Simulation summary

the reaction Ru(Me-amd)2(CO)2* → Ru(Me-amd)(CO)2* + Me-amd* on Ru/Si-terminated CsCl-type RuSi(110) (Me-amd: N,N'-dimethylacetamidinate) was studied in r²SCAN+rVV10//rev-vdW-DF2 (remark: the same calculation in rev-vdW-DF2 missed its lab check; DFT didn't follow the whole path), where its reaction barrier measured from the adsorbed reactant equals 0.34 eV and its saddle-point energy with respect to the gaseous reactant equals -0.82 eV. CH3CCH3(a) → CH3CCH2(a) + H(a) on the Si-terminated (111) face of TiSi2, Strukturbericht C54 was studied in RPBE//rev-vdW-DF2, where its reaction barrier measured from the adsorbed reactant equals 0.54 eV. the reaction (CH3)2NNH2* → N(CH3)2* + NH2* on Ir(111) was studied in rev-vdW-DF2 (remark: this method missed its lab check), where its reaction barrier measured from the adsorbed reactant equals 0.20 eV and its saddle-point energy with respect to the gaseous reactant equals -1.65 eV. the reaction CH3CH(CH3)CH2CH(CH3)CH3* → CH3CH(CH3)CH2C(CH3)CH3* + H* on Ru(10-15) was studied in RPBE//rev-vdW-DF2 (remark: the reactant is unbound in this method, so this means little), where its reaction barrier measured from the adsorbed reactant equals 0.87 eV.